Simulation summary

According to GLLB-SC, PbMgS2 (P3m1) (at 2 GPa) has a computed band gap of 2.39 eV. At the hybrid DFT (HSE06) level, Pt5ZnSi (P4/mmm, no. 123) shows a min. optical phonon freq. at Γ (imag. as negative) of 59.17 cm⁻¹. According to hybrid DFT (HSE06), Mg7S2Se2Te3 (R3m, no. 160) (under biaxial strain of -0.75% in the (11-20) plane) has a lattice constant a of 4.273 Å, a c lattice constant of 73.54 Å, a density of 3.297 g/cc, a mean nearest-neighbour distance of 2.567 Å, a minimum distance from Se to its nearest neighbors of 2.562 Å and a longest Se–neighbour distance in the first coordination sphere of 2.602 Å. At the r²SCAN-L level, Zr2SiC (P6_3/mmc, no. 194) (under biaxial strain of +0.5% in the (0001) plane) shows a computed band gap of 0.00 eV. According to hybrid DFT (HSE06), CsScTe2 (P6_3/mmc, no. 194) (keeping the RbScTe2 lattice) has an electron effective mass m* of 0.49 m_0. At the BEEF-vdW level, Mg2In2Se3Te2 (P-3m1, no. 164) (keeping the Mg2In2S3Te2 lattice) shows an electron effective mass m* of 0.28 m_0. According to DFT-PBEsol, In2Tl2Al3Bi7 (R3m, no. 160) has an electronic density of states near the Fermi level (within about 0.4 eV) of 0.154 states/eV per atom. As measured, PbS (rocksalt, Fm-3m) has a smallest direct gap of 0.41 eV (300 K, direct). According to r²SCAN+rVV10, PbS (I4/mmm, no. 139) has a computed lowest direct bandgap of 1.726 eV.